Simulation summary

crystal  symmetry  case  theory  lowest optical phonon at the zone centre (negative if imaginary) [cm⁻¹]
NaAg2GaCl6  R3, No. 146  -  HSE06 hybrid DFT  22.15
In3AsS2Se4  Cm, No. 8  -  MACE-MPA-0+D3(BJ) (machine-learned potential)  26.75
Ir3Au  R-3m  -1% biaxial strain in the (0001) plane  DFT (PBEsol)  58.96
ordered Mg0.25Cd0.75S0.75Se0.25  P3m1, No. 156  at 2 GPa  DFT (PBEsol)  29.73
D022 NbPd3  I4/mmm  -1.5% biaxial strain in the (110) plane, other dimensions held  r2SCAN meta-GGA  158.3
TiAgF6  P-1, No. 2  ε_biax = +1.5% in the (001) plane  r2SCAN meta-GGA  87.34
Zn2Hg4Se5Te  P3m1, No. 156  +3% biaxial strain parallel to (10-10), zero out-of-plane strain  DFT (PBEsol)  18.39
ordered Cs0.25K0.25Rb0.5AgTe  I4mm, No. 107  -  r2SCAN meta-GGA  30.94